Simulation summary

We ran TASK on a near-interface P_Si defect on a Si DB site (three N neighbors) in the SiO2/Si3N4 stack (a-Si3N4 side of interface 1, d = 6.8 Å) (remark: one site in one model; shallow levels aren't counted) and found that its most stable defect charge state with the Fermi energy at the amorphous Si3N4 valence-band edge is 2 e and its q at E_F = E_CBM of amorphous Si3N4 is -2 e.